## orthorhombic Ta$_{5}$Zn (Cmmm)
r²SCAN results
average volume per atom: 18 A^3/atom

## CsTa25Te6Se4 (P4)
r2SCAN+rVV10 results
average volume per atom: 24 A^3/atom

## In5Os(BO3)6 (P-3)
r²SCAN results
compression modulus: 183 GPa

## tetragonal SnGe$_{2}$S$_{5}$ (I4$_{1}$md)
r2SCAN+rVV10 results
average volume per atom: 25 A^3/atom

## monoclinic LiYMgSe$_{3}$ (C2/m)
HSE06 with spin-orbit coupling results
calculated band gap: 2.5 eV

## orthorhombic La$_{15}$TcO$_{16}$Se$_{4}$S$_{8}$(011) surface (Pmm2)
r²SCAN results
surface energy σ: 0.8 J/m2

## monoclinic Mg$_{3}$Zn$_{12}$GeF$_{32}$ (C2), gap: HSE06
the Bethe-Salpeter equation (on r2SCAN's bands) results
E$_{b}$^BSE (lowest singlet exciton): 0.833 eV
total oscillator strength of the lowest bright exciton: 0.43 per nm³
first bright exciton's oscillator strength in its most strongly absorbed polarisation: 1.3 per nm³
singlet–triplet exchange splitting of the lowest exciton: 916.4 meV

## trigonal Th$_{5}$Be$_{4}$Ga$_{2}$Ge$_{2}$Si$_{3}$ (P3m1)
r²SCAN results
compression modulus: 104 GPa

## monoclinic lanthanum oxysulfate (C2/c)
r²SCAN results
average volume per atom: 14 A^3/atom

## tetragonal Fe$_{3}$Ni$_{4}$Zn (P4/mmm)
r²SCAN results
area-weighted mean surface energy from the Wulff construction: 2.18 J/m2
relative area of the most exposed facet family in the Wulff construction: 50 %
equilibrium crystal shape (ECS) flatness: 1
elongation of the equilibrium crystal shape: 1.02
ECS sphericity: 0.95
formation energy at a particle size of 5 nm: 0.089 eV atom⁻¹

## Ba4GeSiAs8 (I-4)
HSE06 results
calculated band gap: 1.2 eV

## hexagonal AuTi$_{4}$N$_{3}$ (P6$_{3}$/mmc)
r²SCAN results
compression modulus: 230 GPa